DFT results

At the r2SCAN+U level, CrWO3 (R-3) shows a net spin moment of 0.00 Bohr magnetons per atom.
According to r2SCAN+U, Li₅Fe₄MoO₁₀ (C2/m) has an E_f of -1.96 eV atom⁻¹.
According to r²SCAN, Ba₂Sb (P4/nmm) has a net spin moment of 0.00 Bohr magnetons per atom.
According to r²SCAN, Ti₄Mo₂HgSb (Pmmm) has a calculated band gap of 0.00 eV.
According to r²SCAN, ScF₃ (P3̄m1) has a ρ_calc of 3.54 g/cc, an E_compound − E_competing phases of 98 meV atom⁻¹ and an E_coh of 5.82 eV atom⁻¹. When ScF3 (Pm-3m) is measured, the density is 2.5 g/cm³ and the cohesive energy is 5.86 eV per atom (heats of formation).
According to r²SCAN, CsAsS₂ (P2₁/c) has an E_f of -0.78 eV atom⁻¹.
According to r²SCAN, Ba₂PrTaO₆ (C2/m) has a ρ_calc of 7.17 g/cc and an E_compound − E_competing phases of -39 meV atom⁻¹.
According to HSEsol, B1 SrSe has an E_f of -2.30 eV atom⁻¹. Experiment gives it a formation enthalpy of -385.8 kJ/mol (298 K).
At the r²SCAN level, Ti2FeRh (Fm-3m) shows a ρ_calc of 7.47 g/cc, an E_compound − E_competing phases of 34 meV atom⁻¹, an E_coh of 5.39 eV atom⁻¹ and a DOS(EF) of 0.59 per eV per atom.
At the GGA-PBE level, Cs2O (Pnnm) shows an E_f of -0.91 eV atom⁻¹. In experiments on Cs2O (anti-CdCl2 type, R-3m), the formation enthalpy is -1.2 eV/atom.
At the GGA-PBE level, H₆Si₅O₇ (C2) shows a cell volume per atom of 17.9 A^3/atom.
At the r²SCAN level, triclinic NaCuF₃ shows a highest magnetic moment on any atom of 0.76 μB.